SevenNet-l3i5 (machine-learned potential) predicts that VPbO2 (R-3m) has an elastic constant C44 of 18.41 GPa and a Poisson's ratio (Hill average) of 0.424.

PET-MAD-S 1.6 (machine-learned potential) gives Hg4 S2 Te3 Zn1 (R3m) an elastic constant C44 of 12.41 GPa, a Poisson's ratio (Hill average) of 0.349, a longitudinal speed of sound in a polycrystal of 2.962 km/s, a transverse speed of sound in a polycrystal of 1.425 km/s and an elastic Debye temperature of 153.2 K.

PET-OMat-S (machine-learned potential) gives Fe1 In1 Zr2 (P4/mmm) an elastic constant C44 of 13.07 GPa and a Poisson's ratio (Hill average) of 0.383.

PET-MAD-S 1.6 (machine-learned potential) predicts that VAgGa (P4/nmm) has an elastic constant C44 of 61.87 GPa, a Poisson's ratio (Hill average) of 0.307, a longitudinal speed of sound in a polycrystal of 4.646 km/s, a transverse speed of sound in a polycrystal of 2.450 km/s and an elastic Debye temperature of 329.3 K.